With DFT (r2SCAN), we obtain for V substituting for Cr in Cr4AgZnS8 (F-43m) (25% V) a density of states N(E) averaged over approximately EF ± 0.4 eV of 0.340 states/eV per atom, a spin polarisation of the electronic states near the Fermi level of 84.44 %, a total spin magnetic moment of the cell of 10 μ_B and a maximum local spin moment of 2.814 μ_B.